First-principles data

- HfN4TiV2 [R3m]: DFT (PBEsol) incompressibility 305 GPa
- CuGa2Rh4Y [P4/mmm], substitutional Sn on the Ga site (SnGa) (14-fold site), substitution level 1/8: HSE06 hybrid DFT (remark: doubtful: it includes the strain energy of another functional's geometry) ΔE_sub -0.3 eV
- CuFrLi2Na2P2 [C2/m]: r2SCAN meta-GGA average volume per atom 25 A^3/atom
- AgBrCl, neutral Ag vacancy in a sheet, 36-atom cell, from the pure elements: r²SCAN+SOC (remark: doubtful: it includes the strain energy of another functional's geometry) formation energy 1.7 eV
- Au5Cu [P-62m], neutral Cu vacancy, 36-atom cell: N12 density of states within about 0.4 eV of the Fermi energy 0.319 states/eV per atom
- AlGaSSeTe [P1]: DFT-LDA (remark: doubtful: it includes the strain energy of another functional's geometry) excess enthalpy over a mechanical mixture of Cc GaAlSSe2 and Cc GaAlSTe2 8.373 meV per atom
- Co2Si2W [I4/mmm], substitutional Nb on the W site (NbW), substitution level 1/5: HSE12s (remark: doubtful: the average over energy may be far from the value at the Fermi level itself, and can even change the other way) density of states within about 0.4 eV of the Fermi energy 0.275 states/eV per atom
- BrCl2Tl [Cm]: PET-OMat-S+D3(BJ) (machine-learned potential) Hill shear modulus 5.99 GPa, Young's modulus E in the Hill approximation 15.48 GPa, Hill-averaged Poisson ratio 0.293
- Au10BiZn2 [P-1], substitutional Ga on the Zn site (GaZn) (site 1 of 2), substitution level 1/4: PET-OMAD-S (machine-learned potential) ΔE_sub 0.1 eV
- Ge7S3Se4 [Cm], neutral S vacancy (site 1 of 3), 42-atom cell, from the pure elements: DFT (PBEsol) formation energy 2.4 eV
- CdTiTeO6 [P312], (11-20) surface, 7.7 Å film: r²SCAN+D3(BJ)-ATM specific surface energy 1.4 J/m2
- Mg4Te3Se [Pm-3m]: r2SCAN meta-GGA average volume per atom 25 A^3/atom